Simulation summary

Co2NiSi6 in I4/mmm, No. 139, (100)-oriented surface, 7.5 Å thin film | DFT (r2SCAN) | work function φ: 5.1 eV
WS2 (tungsten disulfide), As atom occupying a S lattice site in a sheet, 12.5% As doping | hybrid DFT (HSE06) | work function φ: 6.1 eV